Task: estimate the r²SCAN on r²SCAN+rVV10 geometries result for one CH4 molecule in amorphous SiOCN network in which 11% of the atoms are hydrogen (simulation cell Si40O40N18C10H14) (lowest-energy solute site in one amorphous cell, centred 2.76 Å from the nearest atom of the solute-free host, minimum solute–host separation r(H–H) = 2.38 Å) (remark: not checked against measurements; the glass is a bond-switching model).
Answer: E_sol (vs. free gas, < 0 if bound) -0.06 eV

Task: estimate the RPBE on r²SCAN geometries result for a Co interstitial in VN (vanadium nitride) [P-6m2] (remark: not checked against measurements).
Answer: heat of solution of Co from bulk cobalt 6.97 eV

Q: What does RPBE give for C at a vacancy trap site in Ni (nickel) [Fm-3m] (ferromagnetic, C coordinated by 6 Ni, including the vacancy formation energy, C referenced to diamond) (remark: not checked against measurements)?
A: The solution energy without ZPE correction is 1.86 eV.

Q: What does RPBE on r²SCAN geometries give for Fe on Ti's site in TiN [Fm-3m] (remark: not checked against measurements)?
A: The solution energy of Fe relative to bulk Fe and bulk Ti is 3.60 eV.

Q: What does r²SCAN+rVV10 on rescaled r²SCAN geometries give for interstitial F in Ni3Al [Pm-3m] (most stable site, F next to 1 Al and 3 Ni, F taken from F2 gas) (remark: not checked against measurements; run without spin, though r2SCAN would give the crystal moments)?
A: The solution energy without ZPE correction is 0.73 eV and the solution energy including r2SCAN zero-point energy is 0.78 eV.

Task: estimate the HSE06 on r²SCAN geometries result for interstitial Al in amorphous Al2SiO5 (q = 0, ensemble mean over amorphous models, lowest-energy site in each) (remark: not checked against measurements; a learned potential made the glass).
Answer: E_sol (ref. free Al atom) -1.90 eV

Q: What does r2SCAN give for a substitutional Mo impurity at the W site in W2C (ditungsten carbide) [P-31m] (remark: not checked against measurements)?
A: The solution energy of Mo relative to bulk Mo and bulk W is -0.24 eV.

Task: estimate the optB86b-vdW on r²SCAN geometries result for a substitutional Ru impurity at the Co site in CoSi2 (cobalt disilicide) [Fm-3m] (remark: not checked against measurements).
Answer: solution energy of Ru relative to bulk Ru and bulk Co 0.93 eV

Task: estimate the PBEsol on r²SCAN geometries result for interstitial Ti in amorphous TaN (seeded in the largest open-volume sites and relaxed, site-averaged) (remark: not checked against measurements; a learned potential made the glass).
Answer: formation energy with μ_Ti = E(bulk Ti) -1.45 eV

Task: estimate the r²SCAN+rVV10 result for one H2 molecule in hydrogenated a-SiC containing 42 atom % H (Si40C44H60 supercell) (lowest-energy solute site in one amorphous cell, centred 2.15 Å from the nearest atom of the solute-free host, minimum solute–host separation r(H–H) = 2.08 Å) (remark: not checked against measurements; the glass is a bond-switching model).
Answer: E_sol (vs. free gas, < 0 if bound) -0.03 eV and zero-point energy correction to the solution energy 0.09 eV

Task: estimate the RPBE on rescaled r²SCAN geometries result for a B interstitial in TiC (titanium carbide) [Fm-3m] (lowest-energy site, B coordinated by 4 C and 4 Ti, B from B2H6 with H2 as by-product) (remark: not checked against measurements).
Answer: solution energy without ZPE correction 1.89 eV and solution energy including r2SCAN zero-point energy 1.59 eV

Task: estimate the r2SCAN result for a Mn interstitial in WN (tungsten mononitride) [Pm-3m] (remark: not checked against measurements).
Answer: heat of solution of Mn from bulk manganese -0.11 eV

Q: What does r2SCAN give for C bound to the Rh vacancy in RhAl (rhodium aluminide) [Pm-3m] (C neighbouring 4 Al and 1 Rh, vacancy creation included, C from CH4 precursor giving off H2, Rh removed to its elemental phase) (remark: not checked against measurements)?
A: The solution energy without ZPE correction is 6.49 eV and the solution energy E_sol including zero-point energy is 5.93 eV.

Task: estimate the r²SCAN+rVV10 result for one He atom in fluorinated silica glass (SiOF) at 7 at.% F (simulated as Si36F8O68) (guest in the most stable position of one cell, its centre 3.17 Å from the nearest atom of the empty glass, nearest guest–host pair He–O at 3.18 Å) (remark: not checked against measurements; the glass is a bond-switching model).
Answer: E_sol (vs. free gas, < 0 if bound) -0.05 eV and zero-point energy correction to the solution energy 0.01 eV

Q: What does RPBE on r²SCAN geometries give for an extra Ir atom in amorphous Hf41Si11N48 (relaxed from the largest voids, mean over sites) (remark: not checked against measurements; a learned potential made the glass)?
A: The formation energy with μ_Ir = E(bulk Ir) is -0.47 eV.

Q: What does PBEsol on r²SCAN geometries give for a substitutional Ge impurity at the Sc site in Al3Sc (scandium trialuminide) [Pm-3m] (remark: not checked against measurements)?
A: The solution energy of Ge relative to bulk Ge and bulk Sc is 3.09 eV.

Q: What does RPBE on rescaled r²SCAN geometries give for F at a vacancy trap site in Al (aluminum) [Fm-3m] (fluorine uptake from gaseous F2 at a site bordered by 3 Al, counting the cost of creating the vacancy) (remark: not checked against measurements)?
A: The solution energy without ZPE correction is -2.12 eV and the solution energy including r2SCAN zero-point energy is -2.10 eV.

Task: estimate the r²SCAN on r²SCAN+rVV10 geometries result for one CO molecule in amorphous SiO2 of ordinary density, built by bond switching (at one cell's lowest site, centred 2.78 Å from the nearest atom of the undisturbed glass, closest contact C to O 2.89 Å) (remark: not checked against measurements; the glass is a bond-switching model).
Answer: E_sol (vs. free gas, < 0 if bound) -0.07 eV

Task: estimate the RPBE on r²SCAN geometries result for a substitutional Ag impurity at the Ta site in TaN (tantalum nitride) [P-6m2] (remark: not checked against measurements).
Answer: solution energy of Ag relative to bulk Ag and bulk Ta 4.90 eV

Q: What does PBE0-D3(BJ) on r²SCAN+rVV10 geometries give for one NH3 molecule in borophosphosilicate glass with three B and two P to 14 Si (modelled as Si28B6P4O75) (at one cell's lowest site, centred 2.17 Å from the nearest atom of the undisturbed glass, closest contact N to B 1.67 Å) (remark: not checked against measurements; the glass is a bond-switching model)?
A: The E_sol (vs. free gas, < 0 if bound) is -1.07 eV.

Q: What does r2SCAN give for a substitutional Al impurity at the C site in Ta2C (tantalum hemicarbide) [P-3m1] (chemical potentials bounded by the elemental phases or spontaneous vacancy formation, competing compounds not considered) (remark: not checked against measurements)?
A: The E_sol(Al), Ta-rich, μ_Al = E_bulk(Al) is 4.52 eV and the E_sol(Al), C-rich, μ_Al = E_bulk(Al) is 6.71 eV.

Q: What does RPBE on r²SCAN geometries give for a Cu interstitial in W2N (ditungsten nitride) [I41/amd] (remark: not checked against measurements; the host's order may not be its lowest; it pushes an atom of N off its site)?
A: The heat of solution of Cu from bulk copper is 3.82 eV.

Q: What does rev-vdW-DF2 on r²SCAN+rVV10 geometries give for one H2 molecule in a-TiSi2O6 (guest in the most stable position of one cell, its centre 3.01 Å from the nearest atom of the empty glass, nearest guest–host pair H–O at 2.72 Å) (remark: not checked against measurements; a learned potential made the glass)?
A: The E_sol (vs. free gas, < 0 if bound) is -0.14 eV.

Task: estimate the RPBE on r²SCAN geometries result for a substitutional Mn impurity at the N site in Mo2N (dimolybdenum nitride) [I41/amd] (remark: not checked against measurements; the host's order may not be its lowest; the perfect host can distort, which makes this less sure; the ideal crystal is unstable in this method).
Answer: solution energy of Mn relative to bulk Mn and N2 3.73 eV